When BaCu2NbN3 (barium copper niobium nitride) (space group P2_1/m) (treated as non-magnetic) is calculated with r²SCAN, the density is 6.64 g/cm³, the cohesive energy is 4.98 eV/atom and the states at Fermi level is 0.037 per eV per atom.

When La8Cu8MnO17 (lanthanum copper manganese oxide) (space group P3m1) is calculated with r²SCAN+U, the density is 5.34 g/cm³ and the energy above competing phases is 36 meV/atom.

When LiBa3Ni2N3 (lithium barium nickel nitride) (space group Cccm) is calculated with r²SCAN, the density is 5.48 g/cm³, the energy above competing phases is 69 meV/atom, the cohesive energy is 4.00 eV/atom and the states at Fermi level is 0.22 per eV per atom.

When lead(II) molybdate (space group P-1) is calculated with r²SCAN, the density is 6.68 g/cm³, the energy above competing phases is 67 meV/atom and the cohesive energy is 5.21 eV/atom. As measured, PbMoO4 (scheelite, I41/a) has a density of 6.816 g/cm³ (298 K, X-ray diffraction).

We ran r²SCAN on Na2CoFeO6 (sodium cobalt iron oxide) (space group C2/m) and found that its density is 4.37 g/cm³, its energy above competing phases is 106 meV/atom, its cohesive energy is 4.16 eV/atom and its states at Fermi level is 0.13 per eV per atom.

When GeSi2O2 (space group P1) is calculated with r²SCAN, the density is 3.23 g/cm³, the energy above competing phases is 65 meV/atom and the cohesive energy is 5.53 eV/atom.

We ran r²SCAN on NbGe3 (niobium germanide) (space group P-1) and found that its density is 7.08 g/cm³, its energy above competing phases is 94 meV/atom, its cohesive energy is 4.67 eV/atom and its states at Fermi level is 0.25 per eV per atom.

We ran r²SCAN on Sr4CoN3 (strontium cobalt nitride) (space group Pmmm) and found that its density is 4.20 g/cm³, its energy above competing phases is 55 meV/atom, its cohesive energy is 3.92 eV/atom and its states at Fermi level is 0.14 per eV per atom.